DFT results

[transition-state theory on PBEsol with r2SCAN+rVV10's prefactor] isolated Ga adatom on Cu(110) (remark: the same calculation in r2SCAN+rVV10 missed its lab check on barriers): hopping rate per path in the second easiest direction at 25 °C = 0.0028 s⁻¹, hopping rate per path in the second easiest direction at 100 °C = 3.1 s⁻¹, hopping rate per path in the second easiest direction at 250 °C = 9000 s⁻¹, hopping rate per path in the second easiest direction at 400 °C = 750000 s⁻¹
[transition-state theory on r2SCAN+rVV10] single tungsten adatom on a bare AlN(10-10) surface (remark: this method missed its lab check on barriers; assumes that the spin changes freely along the path): hopping rate per path in the second easiest direction at 25 °C = 6.3e-22 s⁻¹, hopping rate per path in the second easiest direction at 100 °C = 5.5e-15 s⁻¹, hopping rate per path in the second easiest direction at 250 °C = 4.6e-07 s⁻¹, hopping rate per path in the second easiest direction at 400 °C = 0.011 s⁻¹
[transition-state theory on PBEsol] isolated P adatom on Rh(110) (remark: the same calculation in r2SCAN+rVV10 missed its lab check on barriers): hopping rate per path in the second easiest direction at 25 °C = 9.3e-10 s⁻¹, hopping rate per path in the second easiest direction at 100 °C = 1.9e-05 s⁻¹, hopping rate per path in the second easiest direction at 250 °C = 1.5 s⁻¹, hopping rate per path in the second easiest direction at 400 °C = 800 s⁻¹